NiI2 adsorbed on Ni(111) was studied in rev-vdW-DF2 (remark: this method missed its lab check), where its adsorption energy (negative if bound) equals -4.16 eV and its formation energy (against Ni(s), HI(g) and H2(g)) equals -3.27 eV.

Within RPBE-D3//r2SCAN+rVV10, 2,2,6,6-tetramethyl-3,5-heptanedione (enol) adsorbed on amorphous SiO2 with 2.1 OSiMe3 and 2.1 OH per nm² (molecular adsorption, coverage 0.69 nm⁻²) (remark: not checked against measurements; distant slab atoms move, so it may depend on the cell's size; one small patch, and a learned potential made the glass; the surface is metastable, as it has a lower form; at best metastable, as a reacted form is lower in r2SCAN+rVV10) is found to have an adsorption energy (negative if bound) of -0.80 eV.

MoO2I adsorbed on the Mo(321) surface was studied in r2SCAN+rVV10//rev-vdW-DF2 (remark: the same calculation in rev-vdW-DF2 missed its lab check; some starts fell apart, so it may be short-lived), where its adsorption energy (negative if bound) equals -7.42 eV and its formation energy (against Mo(s), HI(g), H2O(g) and H2(g)) equals -5.52 eV.

Within optB88-vdW//rev-vdW-DF2, CH3CCN(CH3)CH3 adsorbed on the Al/Ni-terminated NiAl(110) surface (remark: the same calculation in rev-vdW-DF2 missed its lab check) is found to have an adsorption energy (negative if bound) of -2.24 eV and a formation energy (against CH4(g), NH3(g) and H2(g)) of 4.88 eV.

SiMe3(NHSiMe3) adsorbed on Ge(100)-(2×1), with one H on each dimer atom (coverage 0.78 per nm², intact) was studied in ωB97M-V//r2SCAN+rVV10 (remark: not checked against measurements), where its adsorption energy (negative if bound) equals -0.65 eV.

tricarbonyl(2,3-dimethylbutadiene)ruthenium adsorbed on hydroxylated anatase TiO2(001), with 4.7 terminal OH per nm² (molecular adsorption, coverage 0.78 nm⁻²) was studied in RPBE-D3//r2SCAN+rVV10 (remark: not checked against measurements; the real surface's reconstruction is left out), where its adsorption energy (negative if bound) equals -0.76 eV.

Within r2SCAN+rVV10, BCl3/chlorinated m-HfO2(-111) with 2.3 terminal + 6.9 bridging Cl nm⁻² (molecular adsorption, coverage 0.76 nm⁻²) (remark: not checked against measurements) is found to have an adsorption energy (negative if bound) of -0.35 eV.

NO on the clean Ti-terminated TiN(111) surface (molecular adsorption, coverage 1.08 nm⁻²) was studied in vdW-DF2 (remark: the same calculation in r2SCAN+rVV10 missed its lab check; the program warned about an electronic state), where its adsorption energy (negative if bound) equals -5.07 eV.

O2 adsorbed on the hydroxylated monoclinic ZrO2 (-111) surface (4.5 bridging OH/nm²) (molecular adsorption, coverage 0.75 nm⁻²) was studied in rev-vdW-DF2//r2SCAN+rVV10 (remark: not checked against measurements), where its adsorption energy (negative if bound) equals -0.19 eV.

SiMe3F adsorbed on Si(100)-(2×1), with one Cl on each dimer atom (molecular adsorption, coverage 0.85 nm⁻²) was studied in HSE06-D3//r2SCAN+rVV10 (remark: not checked against measurements), where its adsorption energy (negative if bound) equals -0.31 eV.

HCl/γ-TiAl(110) (Al-terminated) was studied in rev-vdW-DF2 (remark: this method missed its lab check), where its adsorption energy (negative if bound) equals -0.25 eV.

Within r2SCAN+rVV10, Ru(EtCp)2 adsorbed on β-Si3N4(0001) with 6.0 OH and 6.0 NH per nm² (coverage 0.67 per nm², intact) (remark: not checked against measurements; the surface is metastable, as it has a lower form) is found to have an adsorption energy (negative if bound) of -0.85 eV.

Within r2SCAN+rVV10, NF3/C54-TiSi2(001), clean surface (molecular adsorption, coverage 0.64 nm⁻²) (remark: not checked against measurements; the thin slab distorts; the surface is metastable, as it has a lower form; at best metastable, as a reacted form is lower in r2SCAN+rVV10) is found to have an adsorption energy (negative if bound) of -0.57 eV.

Within rev-vdW-DF2//r2SCAN+rVV10, MoCl5 on clean α-Al2O3(0001) (molecular adsorption, coverage 0.73 nm⁻²) (remark: not checked against measurements; partly dissociated, with a bond stretched by over 18%; at best metastable, as a reacted form is lower in r2SCAN+rVV10; a bond of the surface opens) is found to have an adsorption energy (negative if bound) of -2.90 eV.

Ru(acac)3 adsorbed on Ru(0001) precovered with 13.2 Al per nm² (1.59 nm² cell, acac: acetylacetonate) was studied in r2SCAN+rVV10//rev-vdW-DF2 (remark: the same calculation in rev-vdW-DF2 missed its lab check on clean surfaces; the search may have missed a lower arrangement of the layer), where its adsorption energy (negative if bound) equals -0.69 eV.

Within r2SCAN+rVV10, AlEt3 adsorbed on AlN(0001), with NH2 on three in four of the top Al atoms and NH3 on the rest (molecular adsorption, coverage 1.00 nm⁻²) (remark: not checked against measurements; the slab has an unscreened polarization field; counts from the monomer, though the vapour can be largely dimers) is found to have an adsorption energy (negative if bound) of -1.26 eV.